Simulation summary

According to r2SCAN+U, V7Sb3O24 (P1) has an elastic stiffness constant C45 of 0.2 GPa, an elastic stiffness constant C46 of -0.6 GPa and an elastic stiffness constant C56 of 4.9 GPa. At the r2SCAN level, V4Mo4Cr (I4/mmm) shows an elastic stiffness constant C11 of 386 GPa, an elastic stiffness constant C12 of 125 GPa, an elastic stiffness constant C13 of 124 GPa, an elastic stiffness constant C33 of 382 GPa, an elastic stiffness constant C44 of 68.7 GPa and an elastic stiffness constant C66 of 67.8 GPa. At the r2SCAN level, Sc2Cu2P3 (C2/m) shows an elastic stiffness constant C11 of 205 GPa, an elastic stiffness constant C12 of 48.3 GPa, an elastic stiffness constant C13 of 69.9 GPa, an elastic stiffness constant C22 of 210 GPa, an elastic stiffness constant C23 of 75.8 GPa and an elastic stiffness constant C33 of 196 GPa. At the r2SCAN+rVV10 level, Y8Te4Se3S (No. 166) shows an elastic stiffness constant C11 of 120 GPa, an elastic stiffness constant C12 of 49.6 GPa, an elastic stiffness constant C13 of 57.0 GPa, an elastic stiffness constant C33 of 115 GPa, an elastic stiffness constant C44 of 58.2 GPa and an elastic stiffness constant C14 of -27.5 GPa.